Simulation summary

Calculations on Mn on Ga's site next to Zn on Ga's site in wurtzite GaN [P63mc] (charge +1, spin 1, about Cs symmetry, nucleus: Mn with 4 N at 1.75 to 1.83 Å, part of the defect and with the most spin) with DD-PBE0 on HSE06 geometries (remark: not checked against measurements) yield a quadrupole coupling eQVzz/h of ⁵⁵Mn of 9.13 MHz.